First-principles data

We ran HSE06 hybrid DFT on an H-decorated N vacancy near the interface of Al0.25Ga0.75N grown pseudomorphically on GaN(0001) (1.6 Å into the Al0.25Ga0.75N from interface 2, the N face, (000-1), of GaN against Al0.25Ga0.75N) (remark: one site in one model; the passivant doesn't stay bonded at the defect; not checked against measurements) and found that its binding energy (positive if bound) relative to interstitial H 5.0 Å into the Al0.25Ga0.75N (Fermi level at the VBM of GaN) is 0.08 eV and its binding energy (positive if bound) relative to interstitial H 5.0 Å into the Al0.25Ga0.75N (Fermi level at mid-gap of GaN) is 0.97 eV.
When the band of the twist of CH2 bonded to C and Si (mixed with the rock of CH3 bonded to C; the lower in wavenumber of 2 such; one mode per cell) at the reacting site after the step O-H* + O-Si(nPr)Cl2* → (O)2Si(nPr)Cl* + HCl (earlier: Si(nPr)Cl3 binds at O-H and loses Cl as HCl) on amorphous SiO2 surface with 4.1 OH groups per nm² (1.5 nm² cell) is calculated with r2SCAN+rVV10 (remark: such values missed their lab check in r2SCAN+rVV10; one small patch, and a learned potential made the glass; the product may have lower forms), the harmonic wavenumber is 1024 cm-1 and the harmonic wavenumber with D in place of H is 731 cm-1.
When Cl on C's site next to vanadium (V, which isn't a vacancy) on Si's site in 4H-SiC (P63mc) (on the quasi-cubic site of C and the quasi-cubic site of Si, net spin 3 μB at charge +1 and 2 μB at charge 0) is calculated with HSE06 hybrid DFT (remark: the spin is unsure; depends on the cell's size), the mass-weighted displacement ΔQ between the charge states (+1/0) is 1.04 amu^½ Å and the largest displacement of an atom between the charge states (+1/0) is 0.14 Å.
When InAlP2 (P-4m2) with C on 6.25% of the P sites (1.4×10²¹ cm⁻³) (ordered alloy, periodic array of neutral dopants, at the undoped r2SCAN lattice, site symmetry mm2) is calculated with r2SCAN meta-GGA (remark: not checked against measurements), the mean nearest-neighbor distance of C is 2.127 Å, the shortest nearest-neighbor distance of C is 2.012 Å, the longest nearest-neighbor distance of C is 2.242 Å, the displacement of C from the lattice site is 0.04 Å and the mean nearest-neighbor distance of the replaced atom in the undoped host is 2.463 Å.
When the gas-phase dissociative electron attachment e⁻ + Sn(Me-amd)2 → Sn(Me-amd)⁻ (rearranged) + Me-amd (Me-amd: N,N'-dimethylacetamidinato) is calculated with ωB97M-V//ωB97X-D3(BJ) (remark: not checked against measurements; a ground state's spin is unsure), the thermochemical threshold energy at 0 K is 3.06 eV.
When monolayer SnS2 on a polar monolayer of CuBiP2S6 (√3×√3 on 1×1 cells, rotated by 30°, the polar layer strained to fit, the polar layer's dipole towards SnS2, which lies on its side with the Cu) is calculated with optB86b-vdW (remark: not checked against measurements), the conduction band offset (SnS2's edge minus the polar layer's) is -1.316 eV and the conduction band edge of SnS2 relative to the vacuum below the polar layer is -5.599 eV.
We ran HSE06 on r2SCAN geometries on an In atom (with a share of the trapped electrons; neighbours O at 2.15, 2.16, 2.19, 2.39 and 2.43 Å; nearest metal In at 2.84 Å; 3.07 Å from the defect) at interstitial H (charge -1; as a hydroxyl; nearest metals Zn at 2.7 Å, In at 2.7 Å, In at 3.1 Å, Zn at 3.2 Å and Ga at 3.3 Å) in In-Ga-Zn oxide (amorphous, 1:4:1 metal atomic ratio) (remark: such values missed their lab check, which had only other elements; a learned potential made the glass; metals trap two of the electrons, and in HSE06 such forms are almost never as stable as charge +1) and found that its quadrupole coupling C_Q of ¹¹⁵In is 212 MHz and its field-gradient asymmetry η is 0.78.
We ran r2SCAN meta-GGA on diffusion of the interstitial Cu along the Σ3 (111)[1-10] symmetric tilt grain boundary in rock-salt TiN (remark: not checked against measurements) and found that its migration barrier (along [1-10]) is 0.71 eV, its migration barrier (along [11-2]) is 0.71 eV, its migration barrier in the easiest direction minus the bulk's is -0.50 eV and its migration barrier in the easiest direction minus the bulk's, plus the segregation energy is -0.65 eV.
When a surface Cu atom (bonded to H and 9 Cu, and to Ge of the adsorbate; 0.1 Å above the adsorbate-free surface's top heavy atom; one of 2 alike) beside the adsorbed product of the step GeH4 → GeH3* + H* on bare Cu(111) (coverage 1.14 per nm²) is calculated with r2SCAN ΔSCF on r2SCAN+rVV10 geometries (remark: its lab check passed, but had no case like this; the product may have lower forms), the core-level Cu 2p3/2 binding energy (from the Fermi level, calibrated to one measured line) is 932.83 eV, the core-level Cu 2p3/2 binding-energy shift (relative to the substrate's own line) is 0.02 eV, the initial-state part of the Cu 2p3/2 shift (relative to the substrate's own line) is 0.00 eV and the final-state (screening) part of the Cu 2p3/2 shift (relative to the substrate's own line) is 0.02 eV.
When the reaction Si-N + HCl → Si-Cl + H-N of one molecule with one Si-N bond in Si4O5N2 (amorphous) (at one 1.71 Å bond picked as typical, with the attacked Si bonded to 1 O and 3 N, and the leaving N to 3 Si at angles of 113° and 119° to the bond, in the product) is calculated with r2SCAN+rVV10 (remark: a learned potential made the glass; the attacked bond doesn't fully break), the distance from the attacked Si to the leaving N is 1.85 Å, the distance from the attacked Si to the molecule's Cl is 2.42 Å, the distance from the molecule's Cl to the transferred H is 2.50 Å and the distance from the leaving N to the transferred H is 1.04 Å.
When Cu_Ga-Ga_As in zinc-blende GaAs (charge -2) is calculated with r2SCAN meta-GGA, the Bader charge of Ga (one atom 1.3 Å from the defect's centre) is 0.11 e, the Bader charge of As (mean over 3 atoms 2.9 Å from the defect's centre) is -0.61 e, the Bader charge of Ga (mean over 3 atoms 3.1 Å from the defect's centre) is 0.44 e, the Bader charge of Ga (mean over 3 atoms 4.2 Å from the defect's centre) is 0.65 e, the Bader charge of Ga (mean over 3 atoms 4.8 Å from the defect's centre) is 0.65 e and the Bader charge of As (mean over 3 atoms 5.1 Å from the defect's centre) is -0.67 e.
We ran HSE06 hybrid DFT on wurtzite-structure ZnO with 4.17% cation-site occupancy by yttrium and 2.08% charge-compensating metal-site vacancies (stress-free, one quasi-random Zn45Y2O48 cell) (remark: not checked against measurements) and found that its longitudinal sound speed along c at open circuit is 6.33 km/s.
We ran RPBE//rev-vdW-DF2 on the reaction Mo(NH3)P(PF3)* → Mo(NH3)(PF3)* + P* on Mo/N-terminated β-Mo2N(001) (remark: this method puts whole depositions too far uphill) and found that its reaction energy (each species adsorbed separately) is 0.30 eV.
When Al(C2H5)3 adsorbed on Al/Sc-terminated Al3Sc(111) precovered with 2.5 (MeCp) per nm² (2.03 nm² cell) is calculated with rev-vdW-DF2 (remark: the surface itself rearranges; may include a further rebuilding of the surface), the net Bader charge on the adsorbate is -0.03 e, the work function change on adsorption is 0.34 eV and the highest harmonic wavenumber of the adsorbate is 2983 cm-1.
When Si-N bond breaking by HF(aq) in SiCN modeled as a SiF3-N(CH3)2 cluster (3 further explicit waters, etchant at 1 mol/L, associative path) is calculated with ωB97M-V/SMD//B3LYP-D4 (remark: this method missed its lab check; the change with temperature is unreliable; rough, as its top isn't a saddle; ωB97M-V's Si-N barriers are far below those from measured etch rates), the Gibbs energy barrier at 80 °C (largest rise from the reactants or any minimum reached first) is 62.1 kJ/mol and the log10 of the Eyring rate per bond in s⁻¹ (80 °C, 1 mol/L of etchant) is 3.7.
When the point defect Fe_Pb in orthorhombic PbZrO3 (on the 4g site with 4 O neighbours at a mean 2.50 Å) is calculated with r2SCAN with HSE06 band edges (remark: less sure for a partly filled d or f shell; a charge may not be stable; the host's gap is unsure; this method missed its lab check), the transition level above valence band (-2/-4) is 3.82 eV and the transition level below conduction band (-2/-4) is 0.03 eV.
We ran LAK on r2SCAN geometries on an O atom (of a hydroxyl; neighbours Zn at 2.07 Å (which has 5 O), In at 2.25 Å (5 O), In at 2.26 Å (4 O); H at 0.993 Å; 0.99 Å from the defect) at interstitial H (charge -1; as a hydroxyl; nearest metals Zn at 2.4 Å, Zn at 2.4 Å, Zn at 2.4 Å, Zn at 2.4 Å and In at 2.5 Å) in amorphous In-Zn oxide (In:Zn = 1:2) (remark: such values missed their lab check; a learned potential made the glass; it may ionize in a larger cell; metals trap two of the electrons, and in HSE06 such forms are almost never as stable as charge +1) and found that its quadrupole coupling C_Q of ¹⁷O is -5.00 MHz and its field-gradient asymmetry η is 0.15.
We ran harmonic transition-state theory on r2SCAN+rVV10//rev-vdW-DF2 on Si3H8* → SiH3SiH2SiH2* + H* on Ni/Si-terminated NiSi(111) with 1.9 Cp/nm² preadsorbed (1.54 nm² cell) (remark: the same calculation in rev-vdW-DF2 missed its lab check on clean surfaces' barriers; getting through the layer probably has a higher barrier) and found that its log10 of the forward rate constant in s⁻¹ (200 °C) is 12.7, its log10 of the forward rate constant in s⁻¹ (300 °C) is 12.5, its log10 of the forward rate constant in s⁻¹ (400 °C) is 12.4, its log10 of the backward rate constant in s⁻¹ (300 °C, per site at unit coverages) is 0.5 and its log10 of the reaction probability per collision from the gas (300 °C, if the layer doesn't block it) is -0.1.
We ran HISS on the oxygen vacancy near the interface between a HfO2/SiO2 stack and Si0.75Ge0.25(001) strained to the silicon lattice (2.8 Å into the amorphous SiO2 from interface 1, the upper (001) face of Si0.75Ge0.25 against SiO2, at a site bonded to 2 Si, Fermi level at the VBM of Si0.75Ge0.25, against O2 molecules) (remark: one site in one model; not checked against measurements) and found that its formation energy (charge 0) is 6.64 eV.
We ran HISS on Cu on Si's site in Si2N2O (Cmc21) (net spin 1 μB at charge -2 and 0 μB at charge -3) (remark: such values missed their lab check) and found that its vertical emission energy if radiative (electron capture at charge -2) is 0.44 eV, its vertical photoionization energy (electron release from charge -3) is 2.09 eV, its vertical emission energy if radiative (hole capture at charge -3) is 5.34 eV and its vertical photoionization energy (hole release from charge -2) is 6.99 eV.
We ran r2SCAN+rVV10//rev-vdW-DF2 on the dissociation of adsorbed CF3 into adsorbed CF2 and F on Rh(100) (remark: not checked against measurements) and found that its reaction energy (each species adsorbed separately) is -0.66 eV.
We ran r2SCAN ΔSCF on r2SCAN+rVV10 geometries on a W atom (in Cl2OW; bonded to O and 2 Cl, and to 3 Si and 3 Co of the surface) of reacted WOCl4 (split into Cl2OW (on Co and Si), Cl (on Si) and Cl (on Co and Si)) on uncovered (111) face of CoSi2 with a terminal silicon–cobalt–silicon trilayer (coverage 0.91 per nm²) (remark: not checked against measurements; other products may be lower; less sure for a transition metal in a compound) and found that its core-level W 4f7/2 binding-energy shift (relative to W bonded to O and 4 Cl in gaseous WOCl4, after adding the adsorbate-free surface's work function) is -5.66 eV, its initial-state part of the W 4f7/2 shift (relative to W bonded to O and 4 Cl in gaseous WOCl4, after adding the adsorbate-free surface's work function) is -2.34 eV and its final-state (screening) part of the W 4f7/2 shift (relative to W bonded to O and 4 Cl in gaseous WOCl4, after adding the adsorbate-free surface's work function) is -3.32 eV.
We ran rev-vdW-DF2 on r2SCAN+rVV10 geometries on one H2 molecule in GeO2 (amorphous) (remark: not checked against measurements; a learned potential made the glass) and found that its solution energy at the lowest site (from the free gas, negative if bound, median over 5 cells) is -0.13 eV.
When an O atom (neighbours Ga at 1.80 Å (which has 4 O), In at 2.05 Å (6 O), In at 2.16 Å (6 O); 2.2 Å from the defect) at an O vacancy (charge +2; the missing O was bonded to 1 In and 2 Ga; nearest metals Ga at 2.3 Å, In at 2.5 Å, Ga at 2.6 Å, In at 3.1 Å and In at 3.6 Å) in In-Ga-Zn oxide (amorphous, 2:1:1 metal atomic ratio) (1 eV broadening, energy scale calibrated to ZnO's measured peak) is calculated with r2SCAN with half a core hole (remark: not checked against measurements; a learned potential made the glass), the peak cross-section of the O K-edge absorption (1st of 4 peaks) is 1.04 Mb, the peak cross-section of the O K-edge absorption (2nd of 4 peaks) is 1.00 Mb, the peak cross-section of the O K-edge absorption (3rd of 4 peaks) is 0.77 Mb and the peak cross-section of the O K-edge absorption (4th of 4 peaks) is 0.41 Mb.